{"formula": "B1 Rh3 Si1", "sg": "#11", "xc": "r2SCAN", "reflectance (450 nm) [%]": 45, "reflectance (550 nm) [%]": 47, "reflectance (633 nm) [%]": 50, "reflectance (650 nm) [%]": 51}
{"formula": "Ga1 Pt2 Ti1", "sg": "#59", "xc": "r2SCAN", "reflectance (450 nm) [%]": 51, "reflectance (550 nm) [%]": 48, "reflectance (633 nm) [%]": 53, "reflectance (650 nm) [%]": 54}